crystal; symmetry; lab value; theory; remark; result
Sr2Ru3O12; I41/a; -; r2SCAN; the magnetic order is undecided; magnetic moment per atom 0.24 Bohr magnetons per atom
wurtz-stannite Cu₂MgSiS₄; -; band gap = 3.2 eV (orthorhombic); HSE06; -; calculated band gap Eg 3.06 eV